## a-InGaZnO4 (low density, 5.24 g/cc), O atom (bonded to 1 In, 1 Ga and 1 Zn; 3.70 Å from the defect) at an O vacancy (charge +2; the missing O was bonded to 1 In, 1 Ga and 1 Zn; nearest metals Ga at 2.1 Å, In at 2.4 Å, Zn at 2.4 Å, Zn at 2.8 Å and In at 3.2 Å)
HSE06 on r²SCAN geometries results
remark: such values missed their lab check; a learned potential made the glass
¹⁷O quadrupole coupling constant (C_Q): 4.99 MHz